Simulation summary

[DD-RSH-CAM] 1T-HfS2, Ba atom occupying a Hf lattice site: nearest-neighbor Ba-S distance (charge state +2) = 3.08 Å, off-center distance of the Ba dopant, charge state +2 = 2.00 Å, nearest-neighbor Ba-S distance (charge state 0) = 2.87 Å, off-center distance of the Ba dopant, charge state 0 = 1.78 Å, nearest-neighbor Ba-S distance (charge state -2) = 2.76 Å, off-center distance of the Ba dopant, charge state -2 = 1.32 Å